Computed values

Task: estimate the LDA (SIESTA, unrelaxed, basis: double-ζ polarised) result for a Σ13(510) grain boundary in Cu.
Answer: specific resistance 0.1163 fΩ m²

Q: What does r2SCAN give for a Σ3(112) boundary in copper with S and O occupying interstitial voids 1 and 2, respectively, and an additional O substituting for Cu at the compressed site?
A: The segregation energy per point defect is -0.726 eV, the γ$_{GB}$ is -1.55 J/m², the excess free volume is 2.05 Å and the specific resistance is 1.879 fΩ m².

Task: estimate the r2SCAN (CP2K, on a learned potential's structure) result for Pb migration along the Si¹⁺–Si¹⁺–O path at the Si(110)/SiO$_{2}$ interface (model D, entry 51, d(Si–Si) = 2.46 Å, ∠Si–O–Si = 149°).
Answer: ΔE of the hop -0.524 eV and activation energy for migration 0 eV

Task: estimate the OrbMol (a learned potential, on PBE0 structures) result for H$_{3}$Ge–SH bond insertion by SiF(NH$_{2}$).
Answer: E(separated reactants) − E(complex) 11.44 kJ mol⁻¹, energy of the insertion transition state relative to the free reactants 62.33 kJ mol⁻¹ and E(products) − E(reactants) -146.70 kJ mol⁻¹